Computed values

With PBEsol ΔSCF on r2SCAN geometries, we obtain for the Sn_In-V_Zn complex in InGaZnO4 in P2/m, #10 (Ga and Zn ordered in rows, charge -1, on the In site with 6 O at 2.17 to 2.23 Å, atom: O with 2 Ga at 1.84 Å and 1 Zn at 2.12 Å, 2.1 Å from the defect) (remark: such values missed their lab check) an O 1s binding energy shift with respect to the corresponding site in the pristine bulk of -1.08 eV and an O 1s core-level shift with respect to the site-averaged pristine bulk value of -0.81 eV.
With ωB97M-V//r2SCAN+rVV10, we obtain for the reaction SiMe3(NMe2) → SiMe3* + NMe2* (SiMe3(NMe2) = (dimethylamino)trimethylsilane) on F-terminated amorphous HfO2 (6.7 F nm⁻²) (1.19 nm² cell) (remark: r2SCAN+rVV10 missed its lab check on barriers; a lower path may exist; one patch of a glass that a learned potential made; the slab has a lower form) a surface reaction barrier starting from the adsorbed state of 1.53 eV and a transition-state energy relative to the separated reactants of -0.14 eV.
With scalar-relativistic ωB97M-V, we obtain for an isolated neutral Ti–Ir atom pair (lowest electronic state found, relative to the separate atoms) (remark: not checked against measurements; lacks spin-orbit coupling, which matters here) an interaction energy ΔE_int at 1.6 Å of 0.566 eV and an interaction energy ΔE_int at 1.8 Å of -2.884 eV.
With ωB97M-V//r2SCAN+rVV10, we obtain for InMe3 adsorbed on amorphous SiO2 with 4.1 OH per nm² (coverage 0.69 per nm², intact) (remark: the same calculation in r2SCAN+rVV10 missed its lab check; one small patch, and a learned potential made the glass; the surface is metastable, as it has a lower form) an E_slab+ads − E_slab − E_ads,free of -0.85 eV.